interface of CaZr0.5Sn0.5O3 with lanthanum scandate, (001) orientation, at the in-plane lattice constant of LaScO3 by a dielectric-dependent hybrid + SOC => hole barrier from the first layer into the second -0.697 eV, theoretical first layer's gap 6.443 eV, theoretical second layer's gap 6.168 eV
interface of lead titanate with silver tantalate, (001) orientation, at the in-plane lattice constant of AgTaO3 by a dielectric-dependent hybrid + SOC => hole barrier from the first layer into the second 0.545 eV, theoretical first layer's gap 2.461 eV, theoretical second layer's gap 3.324 eV
interface of potassium tantalate with KTa0.5Nb0.5O3, (001) orientation, at the in-plane lattice constant of KTa0.5Nb0.5O3 by a dielectric-dependent hybrid + SOC => hole barrier from the first layer into the second -0.110 eV, theoretical first layer's gap 3.770 eV, theoretical second layer's gap 3.288 eV
interface of YAl0.5Sc0.5O3 with Na0.5Ag0.5SbO3, (001) orientation, at the in-plane lattice constant of YAl0.5Sc0.5O3 by a dielectric-dependent hybrid + SOC => hole barrier from the first layer into the second -0.790 eV, theoretical first layer's gap 7.105 eV, theoretical second layer's gap 1.707 eV
BaSn0.25Ti0.75O3/AgNbO3 on GdScO3(001) by a dielectric-dependent hybrid + SOC => hole barrier from the first layer into the second -0.688 eV, theoretical first layer's gap 3.521 eV, theoretical second layer's gap 2.268 eV
interface of In0.125Ga0.875P0.9375Sb0.0625 with germanium, (110) orientation, at the in-plane lattice constant of GaAs by HSE06 + SOC => hole barrier from the first layer into the second -0.773 eV, theoretical first layer's gap 1.737 eV, theoretical second layer's gap 0.711 eV
interface of β-(Al0.625Ga0.375)2O3 with β-(Al0.125Ga0.875)2O3, (001) orientation, at the in-plane lattice constant of β-(Al0.625Ga0.375)2O3 by a dielectric-dependent hybrid + SOC (remark: this method failed a lab check: barrier for holes) => hole barrier from the first layer into the second -0.173 eV
LaGaO3/AgTaO3 on AgTaO3(001) by a dielectric-dependent hybrid + SOC => hole barrier from the first layer into the second -0.632 eV, theoretical first layer's gap 5.692 eV, theoretical second layer's gap 3.324 eV